Task: estimate the harmonic transition-state theory on RPBE//rev-vdW-DF2 result for the reaction cyclo[CCHCHCHCH]* → CHCHCHCHC* on Si-terminated TiSi(210) (axes b < c < a) (remark: a much lower path may exist).
Answer: log₁₀ of the forward rate constant k_f (s⁻¹) at 200 °C -5.0, log₁₀ of the forward rate constant k_f (s⁻¹) at 300 °C -1.8, log₁₀ of the forward rate constant k_f (s⁻¹) at 400 °C 0.5 and common logarithm of the rate constant of the back reaction in s⁻¹ at 300 °C 1.9

Q: What does RPBE//r²SCAN+rVV10 give for the etch step (*O)3Sn(OH) + HF(g) → (*O)3SnF + H2O(g) (HF replacing OH; Sn in place of the reacting Si atom) on α-cristobalite SiO2(101) with 4.9 single silanols per nm² (1.63 nm² cell) (remark: r2SCAN+rVV10 missed its lab check on barriers; a higher saddle may lie on the way; the saddle covers only a later part of the step)?
A: The activation energy E_a referenced to the path's starting point is 0.15 eV, the transition-state energy relative to the separated reactants is -0.39 eV and the effective barrier (largest energy rise from an earlier to a later state along the pathway, including desorption) is 0.36 eV.

Task: estimate the transition-state theory on optB88-vdW//r²SCAN+rVV10 result for the reaction Si-H* + BCl3 → Si-Cl* + BHCl2 on Si(100)-(2×1), with one H on each dimer atom (1.18 nm² cell, gas at 10 Pa) (remark: r2SCAN+rVV10 missed its lab check on sticking probabilities).
Answer: Arrhenius activation energy of the reaction from the adsorbed state at 250 °C 0.58 eV, log10 k_fwd (k_fwd in s⁻¹, adsorbed reactant) at 250 °C 6.0, base-10 logarithm of the reverse rate coefficient in s⁻¹ at 250 °C 5.9 and log10 of the reaction probability per impingement at T = 250 °C -6.9

Q: What does rev-vdW-DF2 give for SiCl adlayer on Si-terminated NbSi2(10-12) (slab cell with a surface area of 1.53 nm²)?
A: The Φ(θ = 0.7 nm⁻²) is 5.07 eV, the average net Bader charge on each adsorbate at 0.7 nm^-2 is -0.30 e, the Φ(θ = 2.6 nm⁻²) is 5.20 eV, the average net Bader charge on each adsorbate at 2.6 nm^-2 is -0.25 e, the Φ(θ = 3.9 nm⁻²) is 5.31 eV and the average net Bader charge on each adsorbate at 3.9 nm^-2 is -0.25 e.

Task: estimate the r2SCAN result for ZrO2 in the polar orthorhombic phase (space group Pca2_1, No. 29) with uncompensated V_O on 1.56% of O sites (Zr32O63 supercell, 0% biaxial strain in the (001) film plane) (remark: not checked against measurements).
Answer: cell parameter a 5.284 Å, lattice constant b 5.073 Å and c-axis lattice parameter 5.089 Å

Task: estimate the scalar-relativistic ωB97M-V result for an isolated neutral Ba–Tl atom pair (energy: CM frame, scattering: classical, potential: repulsive part, state: lowest found) (remark: not checked against measurements).
Answer: momentum transfer cross-section σ_mt at a collision energy of 100 eV 6.33 Å², momentum transfer cross-section σ_mt at a collision energy of 300 eV 4.06 Å², momentum transfer cross-section σ_mt at a collision energy of 1000 eV 2.36 Å² and momentum transfer cross-section σ_mt at a collision energy of 3000 eV 1.32 Å²

Task: estimate the optB88-vdW//r²SCAN+rVV10 result for the reaction Hf(NMe2)4 → Hf(NMe2)3* + NMe2* (Hf(NMe2)4 = tetrakis(dimethylamido)hafnium) at a full inhibitor layer of acetic acid (bound by AcOH → C2H3O2* + H*; 3.2 per nm²), less one molecule per cell, on bare C54-TiSi2(001) slab (in-plane cell area 1.57 nm²) (remark: not checked against measurements; other bonds change too; the slab has a lower form).
Answer: reaction energy from the separated reactants to the adsorbed products -0.06 eV

Q: What does transition-state theory on optB88-vdW//r²SCAN+rVV10 give for the reaction Ru(dmpd)2 → C14H21Ru* + H* (by C-H scission; Ru(dmpd)2 = bis(2,4-dimethylpentadienyl)ruthenium) on amorphous MoO3 with 4.1 OH per nm² (a model of molybdenum's native oxide) (1.46 nm² cell, gas at 10 Pa) (remark: r2SCAN+rVV10 missed its lab check on sticking probabilities; a structure isn't fully relaxed; from a constrained structure, not a true saddle; includes a surface proton's move; its electronic state is in doubt; one patch of a glass that a learned potential made; with estimated vibrations)?
A: The log10 k_fwd (k_fwd in s⁻¹, adsorbed reactant) at 250 °C is -5.1.

Task: estimate the RPBE//rev-vdW-DF2 result for the reaction Ti(N(CH3)2)3(Cp)* → Ti(cyclo[CCHCHCHCH])(N(CH3)2)3* + H* on N/Ti-terminated TiN(100) (remark: the reactant is unbound in this method, so this means little).
Answer: activation barrier relative to the adsorbed reactant 2.01 eV

Task: estimate the LAK on r²SCAN geometries result for an O atom (bonded to 3 In and 1 Ga; 3.06 Å from the defect) at an O vacancy (charge 0; the missing O was bonded to 2 In and 1 Ga; nearest metals Ga at 1.8 Å, In at 2.1 Å, In at 2.6 Å, In at 3.1 Å and In at 3.2 Å) in amorphous phase of In-Ga-Zn-O with 10:1:1 cation stoichiometry (remark: such values missed their lab check; a learned potential made the glass; it may ionize in a larger cell).
Answer: oxygen-17 quadrupolar coupling C_Q 3.24 MHz

Q: What does LAK on r²SCAN geometries give for an O atom (bonded to 2 In, 1 Ga and 1 Zn; 3.69 Å from the defect) at an O vacancy holding one H (charge +1; as H on metal; the missing O was bonded to 1 In and 2 Ga; nearest metals Ga at 1.9 Å, Ga at 2.1 Å, In at 2.3 Å, Zn at 2.8 Å and Zn at 3.1 Å) in amorphous InGaZnO4 (remark: such values missed their lab check; a learned potential made the glass; includes a lasting rearrangement of the glass)?
A: The oxygen-17 quadrupolar coupling C_Q is 4.53 MHz.

Task: estimate the CCSD(T)//ωB97X-D3(BJ) result for gaseous GaMe(OiPr) (name: isopropoxo(methyl)gallium) (remark: not checked against measurements).
Answer: first vertical ionization energy 7.32 eV, adiabatic ionisation potential (AIP) 6.35 eV, vertical EA 1.03 eV, adiabatic electron affinity EA_ad 1.57 eV and negative-ion vertical detachment energy 1.86 eV

Task: estimate the r2SCAN result for Ga-site Li complexed with Ga-site Sn in α-gallium(III) nitride (charge 0, C1 symmetry, local vibrational mode: the 5th highest of 5, in a phonon gap) (remark: its lab check passed, but had no case like this).
Answer: harmonic frequency shift on replacing the defect's ⁷Li with ⁶Li 20.4 cm⁻¹

Q: What does rev-vdW-DF2 give for lone In atom on a substrate-free pristine 1H-TaS2 single layer (at its adsorption site)?
A: The QTAIM charge of In is 0.69 e, the Hirshfeld spin moment of In is 0.00 μ_B, the total magnetization is 0 μ_B, the minimum In–S separation is 2.90 Å and the minimum In–Ta separation is 3.75 Å.

Q: What does ωB97M-V/SMD//B3LYP-D4 give for the third transition state in the aqueous cleavage of the Si-N bond of SiF-NH at a corner of the cage Si4(NH)6, whose other corners bear H (a cluster model of silicon nitride) by water (helped by H3PO4) (3 further explicit waters, etchant at 1 mol/L, associative path; at this point: H transfer)?
A: The bond order (Wiberg) of the Si–N linkage to the departing fragment is 0.63, the IAO net charge q(Si) of the central atom is 1.81 e and the charge of the departing N atom in the intrinsic atomic orbital basis is -1.10 e.

Q: What does RPBE//r²SCAN+rVV10 give for the reaction HCl(g) → HCl(surface, split or whole) on initially bare amorphous HfO2 surface at an adsorbed HCl coverage of 7.5 nm⁻² (1.20 nm² slab cell) (remark: not checked against measurements; a rebuilt layer, which a real surface needn't reach; one patch of a glass that a learned potential made)?
A: The mean ΔE_rxn from zero up to this coverage is -0.68 eV and the average reaction energy from 5.0 per nm² to this coverage is -0.16 eV.

Task: estimate the r2SCAN result for C-site Hf in 3C-silicon carbide (space group F-43m) (remark: the spin is unsure).
Answer: Hf local moment for q = +1 (PAW sphere) 0.23 μ_B

Task: estimate the PBEsol result for S at the coincidence-lattice interface between Cu(111) and Si-terminated 3C-SiC(111) (area per solute 0.72 nm², supercell with 13:9 surface cells, rotation angle 13.9°, in-plane strains in SiC of -1.4% and -1.4%) (remark: the same calculation in r2SCAN missed its lab check; an idealized interface, with no sites tried inside the SiC; the conductor would break within itself first; includes a transfer of charge that parted faces wouldn't have).
Answer: Rice-Wang change in work of separation per solute atom, solute on the SiC fracture surface (negative if embrittling) -2.50 eV

Task: estimate the r2SCAN result for Te at the fcc Cu Σ5 (310)[001] symmetric tilt GB (area per solute atom of 0.81 nm²) (remark: this method missed its lab check).
Answer: minimum segregation energy over all sites, relative to a substitutional site in bulk Cu (negative if bound) -1.16 eV

Q: What does ωB97M-V//ωB97X-D3(BJ) give for gaseous Rh(Me-amd) (name: (N,N'-dimethylacetamidinato)rhodium) (remark: a ground state's spin is unsure)?
A: The Rh 5s weight in the excess-electron MO of the relaxed anion is 71 %, the N 2p weight in the excess-electron MO of the relaxed anion is 5 %, the proportion of the added electron's orbital lying outside the occupied shells of the free atoms at the optimized anion geometry is 20 % and the root-mean-square radius of the excess electron's orbital at the optimized anion geometry is 2.7 Å.

Q: What does r²SCAN+rVV10 give for MeSH adsorbed on hydroxylated α-Al2O3(0001), with 15.3 bridging OH per nm² (undissociated, 0.73 molecules/nm²)?
A: The shortest S-H···O hydrogen bond length, from adsorbate H to acceptor O is 1.95 Å, the largest S-H bond length change upon adsorption is 0.020 Å, the largest S-C bond length change upon adsorption is 0.005 Å and the largest C-H bond length change upon adsorption is 0.002 Å.

Task: estimate the CCSD(T)//ωB97X-D3(BJ) result for gaseous 4-MeC6H4NH2 (name: 4-methylaniline).
Answer: first vertical ionization energy 7.79 eV and adiabatic ionisation potential (AIP) 7.45 eV

Task: estimate the HSE06 result for Si-site B complexed with Si-site C in β-silicon nitride (charge 0, spin 1/2, about C1 symmetry, nucleus: B with 4 N at 1.56 to 1.80 Å, part of the defect, 4.08 Å from the atom with the most spin).
Answer: ¹¹B nuclear quadrupole coupling eQV_zz/h 1.61 MHz, EFG asymmetry parameter η 0.12 and ∫(ρ↑ − ρ↓) dV over the atom's Voronoi cell 0.000 electrons

Q: What does PBEsol ΔSCF on r²SCAN+rVV10 geometries give for a C atom (bonded to H and 2 C, and to Ru of the surface; one of 4 alike) of intact adsorbed CpH on clean RuAl(110) (coverage = 1.00/nm2) (remark: not checked against measurements)?
A: The core-level C 1s binding-energy shift (relative to C bonded to H and 2 C in gaseous CpH, 1.35 and 1.50 Å from its heavy neighbours, after adding the adsorbate-free surface's work function) is -1.49 eV.